Computed values

| Crystal | Space group | Case | Theory | Result |
|---|---|---|---|---|
| Mn2VSe6 | C2/m | at 600 K | r2SCAN+rVV10 | median vg (heat carriers, highest-κ direction) 1.9 km s⁻¹; median phonon scattering time for heat-carrying modes in the direction of best heat conduction 4.8 ps |
| monoclinic VCr2S4 | No. 12 | at 300 K | r2SCAN | κL,a 11 W/m·K; lattice thermal conductivity along the b axis 17 W/m·K; lattice thermal conductivity along the c axis 14 W/m·K |